Calculated properties

Compound  Space group  Case  experiment  Functional  Result
BrIZr  Cm, monoclinic  temperature: 900, bands: hse06, carriers: holes, doping: 19  -  r2SCAN's bands fitted to HSE06's (with spin-orbit coupling)  band-gap energy of the bands employed, from HSE06 with spin-orbit coupling (SOC) 0.94 eV
TiNbRe2  Fm-3m  -  -  r2SCAN  atomic volume 15.6 Å^3/atom
θ-Al2O3  C2/m, monoclinic  -  -  G₀W₀@r2SCAN, with spin-orbit coupling where it matters, averaged at 300 K, over all directions  avg. mh* at the G0W0 level 2.72 m_0
Lu5N4Y  R-3m, rhombohedral  -  -  r2SCAN  ρ 10.12 g/cm³; formation energy ΔEcp relative to the most competing phases 49 meV atom⁻¹; E_coh per atom 6.10 eV atom⁻¹; Fermi-level density of states 0.33 per eV per atom
BeOs (20-21) surface  P-6m2, hexagonal  -  -  r2SCAN  specific surface energy 2.59 J m-2
Cu2GaP3S3Si2Zn  P31, trigonal  carriers: electrons  -  HSE06 with spin-orbit coupling where it matters, over all directions  average electron effective mass 0.34 m_0
Mo2P (010) surface  P21/m, monoclinic  -  -  r2SCAN  specific surface energy 2.32 J m-2
AgInMn2Se4  I-4, tetragonal  -  -  r2SCAN+rVV10  shear modulus G 13 GPa; Young's modulus 37 GPa
S8V5  C2/m, monoclinic  -  density = 3.9 g/cm³ (single crystal, F2/m setting, measured density)  r2SCAN  ρ 3.76 g/cm³; formation energy ΔEcp relative to the most competing phases -21 meV atom⁻¹; E_coh per atom 4.81 eV atom⁻¹
PbRh3Sn2  P-62m, hexagonal  -  -  r2SCAN  magnetic moment per atom 0.00 μB per atom
MgVO2  R-3m  temperature: 300  -  Boltzmann equation in r2SCAN+U  mean phonon Γ/ω at 300 K (r2SCAN+U BTE) 0.57 %; relative contribution of phonon coherences to the lattice thermal conductivity at 300 K (BTE, r2SCAN+U) 0.47 %
Sr2LaGaV2O9  C2  -  -  r2SCANh  formation enthalpy -3.04 eV atom⁻¹
Au2CuTaTe4  P-42m, tetragonal  -  -  HSE06  calculated VBM–CBM gap 1.48 eV
AlSn3Sr2  R3m, rhombohedral  -  -  r2SCAN  formation enthalpy -0.54 eV atom⁻¹
As4Cd5Mg  I41/a, tetragonal  -  -  r2SCAN+rVV10  incompressibility 55 GPa
Cu3Na6O12Ti2Zr  C2/m, monoclinic  -  -  r2SCAN  incompressibility 107 GPa